{"compound": "layer-doped Pca21 HfO2 (La cation fraction 6.25%, adjacent cation planes parallel to the ab plane filled in succession, charge compensated by vacancies on 1.56% of the O sublattice)", "system": "Hf30La2O63 supercell, zero stress", "method": "r2SCAN", "remark": "not checked against measurements", "Hill average of the bulk modulus, KH [GPa]": 202, "VRH shear modulus [GPa]": 106}
{"compound": "polar orthorhombic (Pca21) Hf0.5Zr0.5O2 with Eu on 12.5% of the cation sites and compensating vacancies on 3.12% of the O sites", "system": "stress-free, one quasi-random Hf14Zr14Eu4O62 cell", "method": "r2SCAN+rVV10", "remark": "not checked against measurements", "Hill average of the bulk modulus, KH [GPa]": 205, "VRH shear modulus [GPa]": 89}
{"compound": "polar Pca2₁ phase of ZrO2 with 3.12 cat.% Si and 3.12 cat.% Ce", "system": "zero external stress, random alloy modelled by one Zr30SiCeO64 SQS", "method": "r2SCAN+rVV10", "remark": "not checked against measurements; uncertain, as one strain is very soft", "Hill average of the bulk modulus, KH [GPa]": 166, "VRH shear modulus [GPa]": 85}
{"compound": "polar orthorhombic (Pca21) HfO2 with Mg on 3.12% of the cation sites, compensating vacancies on 1.56% of the O sites and uncompensated vacancies on 3.12% of the O sites", "system": "stress-free, one quasi-random Hf31MgO61 cell", "method": "LDA", "remark": "not checked against measurements", "Hill average of the bulk modulus, KH [GPa]": 223, "VRH shear modulus [GPa]": 108}
{"compound": "Sc,H-codoped polar orthorhombic Hf0.5Zr0.5O2 (Pca2₁) with Sc on 3.12% of cation sites and H on 1.56% of anion sites", "system": "zero external stress, random alloy modelled by one Zr16Hf15ScO63H SQS", "method": "r2SCAN", "remark": "not checked against measurements", "Hill average of the bulk modulus, KH [GPa]": 212, "VRH shear modulus [GPa]": 110}
{"compound": "polar Pca2₁ phase of Hf0.5Zr0.5O2 with 12.5 cat.% Al and 6.25 cat.% Mo", "system": "zero external stress, random alloy modelled by one Hf13Zr13Al4Mo2O64 SQS", "method": "LDA", "remark": "not checked against measurements; uncertain, as one strain is very soft", "Hill average of the bulk modulus, KH [GPa]": 161, "VRH shear modulus [GPa]": 83}
{"compound": "polar orthorhombic (Pca21) Hf0.25Zr0.75O2 with Ti on 3.12% of the cation sites", "system": "stress-free, one quasi-random Zr24Hf7TiO64 cell", "method": "r2SCAN", "remark": "not checked against measurements", "Hill average of the bulk modulus, KH [GPa]": 191, "VRH shear modulus [GPa]": 105}
{"compound": "tetragonal (P42/nmc) ZrO2 with Sc on 6.25% of the cation sites and Cl on 3.12% of the anion sites", "system": "stress-free, one quasi-random Zr30Sc2O62Cl2 cell", "method": "r2SCAN+rVV10", "remark": "not checked against measurements; the tetragonal cell is distorted, and is tetragonal only on average", "Hill average of the bulk modulus, KH [GPa]": 177, "VRH shear modulus [GPa]": 55}
{"compound": "HfO2 (polar orthorhombic Pca2₁) doped with Ag on 6.25% of the cation sublattice and charge-balanced by vacancies on 4.69% of O sites", "system": "zero external stress, random alloy modelled by one Hf30Ag2O61 SQS", "method": "LDA", "remark": "not checked against measurements; uncertain, as one strain is very soft", "Hill average of the bulk modulus, KH [GPa]": 183, "VRH shear modulus [GPa]": 69}
{"compound": "P21/c ZrO2 co-doped with 3.12% V on the cation sublattice and 1.56% N on the anion sublattice", "system": "zero external stress, random alloy modelled by one Zr31VO63N SQS", "method": "r2SCAN+rVV10", "remark": "not checked against measurements", "Hill average of the bulk modulus, KH [GPa]": 167, "VRH shear modulus [GPa]": 90}
{"compound": "polar orthorhombic (Pca21) Hf0.25Zr0.75O2 with Ca on 6.25% of the cation sites and compensating vacancies on 3.12% of the O sites", "system": "stress-free, one quasi-random Zr23Hf7Ca2O62 cell", "method": "PBEsol", "remark": "not checked against measurements", "Hill average of the bulk modulus, KH [GPa]": 200, "VRH shear modulus [GPa]": 92}
{"compound": "layer-doped Pca21 ZrO2 (Al cation fraction 12.5%, adjacent cation planes parallel to the ab plane filled in succession, charge compensated by vacancies on 3.12% of the O sublattice)", "system": "Zr28Al4O62 supercell, zero stress", "method": "HSE06", "remark": "not checked against measurements; the polar phase is strongly distorted; uncertain, as one strain is very soft", "Hill average of the bulk modulus, KH [GPa]": 140, "VRH shear modulus [GPa]": 45}
{"compound": "HfO2, tetragonal, S.G. P42/nmc, cation sites 9.38% La and 9.38% V", "system": "zero external stress, random alloy modelled by one Hf26La3V3O64 SQS", "method": "r2SCAN+rVV10", "remark": "not checked against measurements; the tetragonal cell is distorted, and is tetragonal only on average", "Hill average of the bulk modulus, KH [GPa]": 167, "VRH shear modulus [GPa]": 40}
{"compound": "polar Pca2₁ phase of HfO2 with 3.12 cat.% Ba and 3.12 cat.% W", "system": "zero external stress, random alloy modelled by one Hf30BaWO64 SQS", "method": "r2SCAN", "remark": "not checked against measurements", "Hill average of the bulk modulus, KH [GPa]": 186, "VRH shear modulus [GPa]": 103}
{"compound": "gadolinium- and silicon-doped Pca2_1 Hf0.5Zr0.5O2 with the two dopants on 6.25% and 3.12% of the cation sites respectively and 1.56% of the O sites vacant for charge compensation", "system": "zero external stress, random alloy modelled by one Zr15Hf14Gd2SiO63 SQS", "method": "PBEsol", "remark": "not checked against measurements", "Hill average of the bulk modulus, KH [GPa]": 195, "VRH shear modulus [GPa]": 88}
{"compound": "Hf0.5Zr0.5O2 (polar orthorhombic Pca2₁) doped with Pr on 6.25% of the cation sublattice and charge-balanced by vacancies on 1.56% of O sites", "system": "zero external stress, random alloy modelled by one Hf15Zr15Pr2O63 SQS", "method": "r2SCAN+rVV10", "remark": "not checked against measurements", "Hill average of the bulk modulus, KH [GPa]": 205, "VRH shear modulus [GPa]": 103}